| Formula | Space group | System | Theory | ρ(300 K) [μΩ cm] |
|---|---|---|---|---|
| InLuMgSc | F-43m, cubic | using the MgLaScIn cell parameters | DFT-PBEsol | 30.8 |